DFT results

Mg2Pd3O8 (space group C2/m) by r2SCAN -> specific heat at constant volume at 298 K 0.471 J/(g K)
Sr4MgSi2N6 (space group Fddd, orthorhombic) by r2SCAN -> specific heat at constant volume at 298 K 0.472 J/(g K)
Tb3ONSe2 (space group C2/m) by r2SCAN -> specific heat at constant volume at 298 K 0.232 J/(g K)
CaZnPF (space group P4/nmm) by r2SCAN -> specific heat at constant volume at 298 K 0.582 J/(g K)
La3BiS6 (space group R-3, rhombohedral) by r2SCAN+rVV10 -> specific heat at constant volume at 298 K 0.287 J/(g K)
Sc2O2(SeO3) (space group P21/c, monoclinic) by r2SCAN -> specific heat at constant volume at 298 K 0.602 J/(g K)
iron(III) arsenate (FeAsO4) (space group Imma, orthorhombic) by r2SCAN+U -> specific heat at constant volume at 298 K 0.554 J/(g K)
ZnInAsSe (space group R3m, rhombohedral) by r2SCAN+rVV10 -> specific heat at constant volume at 298 K 0.284 J/(g K)
CsRb3Se2 (space group Pmc21, orthorhombic) by r2SCAN+rVV10 -> specific heat at constant volume at 298 K 0.270 J/(g K)
brannerite-type magnesium metavanadate by r2SCAN -> specific heat at constant volume at 298 K 0.723 J/(g K)
Sr2Cu(OH)6 (space group P21/c) by r2SCAN -> specific heat at constant volume at 298 K 0.661 J/(g K)
CsLuSe2 (space group R-3m, rhombohedral) by r2SCAN+rVV10 -> specific heat at constant volume at 298 K 0.209 J/(g K)
HfTeO5 (space group C2/c) by r2SCAN -> specific heat at constant volume at 298 K 0.331 J/(g K)
AgScCr2O8·2H2O (space group P-1, triclinic) by r2SCAN -> specific heat at constant volume at 298 K 0.695 J/(g K)
K3B6O10Br (space group R3m, rhombohedral) by r2SCAN -> specific heat at constant volume at 298 K 0.686 J/(g K)
La2PdS3 (space group C2/c, monoclinic) by r2SCAN+rVV10 -> specific heat at constant volume at 298 K 0.291 J/(g K)
Ba3MnRu2O9 (space group P-3m1, trigonal) by r2SCAN+U -> specific heat at constant volume at 298 K 0.379 J/(g K)
Gd2VO4(AsO4) (space group I-4m2, tetragonal) by r2SCAN -> specific heat at constant volume at 298 K 0.392 J/(g K)
La2OS2 (space group Pnma) by r2SCAN -> specific heat at constant volume at 298 K 0.317 J/(g K)
copper cadmium tin sulphide (Cu2CdSnS4) (space group Pmn21, orthorhombic) by r2SCAN -> specific heat at constant volume at 298 K 0.377 J/(g K)
strontium scandate (SrSc2O4) (space group Fd-3m, cubic) by r2SCAN -> specific heat at constant volume at 298 K 0.576 J/(g K)
Cs2PdI2Br4 (space group I4/mmm) by r2SCAN+rVV10 -> specific heat at constant volume at 298 K 0.232 J/(g K)
barium carbonate (BaCO3) (space group R3m, rhombohedral) by r2SCAN -> specific heat at constant volume at 298 K 0.419 J/(g K)
Sr3Bi2Se6 (space group R-3m, rhombohedral) by r2SCAN+rVV10 -> specific heat at constant volume at 298 K 0.231 J/(g K)
PdAuTeO6 (space group C2/c, monoclinic) by r2SCAN -> specific heat at constant volume at 298 K 0.320 J/(g K)
Cu2MnSiTe4 (space group I-42m, tetragonal) by r2SCAN+rVV10 -> specific heat at constant volume at 298 K 0.262 J/(g K)
Zn2Co3O8 (space group P-1, triclinic) by r2SCAN+U -> specific heat at constant volume at 298 K 0.529 J/(g K)
grattarolaite (Fe3O3(PO4)) (space group R3m) by r2SCAN+U -> specific heat at constant volume at 298 K 0.618 J/(g K)
Sr2(CN2)F2 (space group P-3m1) by r2SCAN -> specific heat at constant volume at 298 K 0.543 J/(g K)
BaMg2Se3 (space group Immm, orthorhombic) by r2SCAN+rVV10 -> specific heat at constant volume at 298 K 0.335 J/(g K)
Na2PdSe2 (space group Cmc21, orthorhombic) by r2SCAN -> specific heat at constant volume at 298 K 0.385 J/(g K)
ZnBeSe2 (space group Cm, monoclinic) by r2SCAN -> specific heat at constant volume at 298 K 0.377 J/(g K)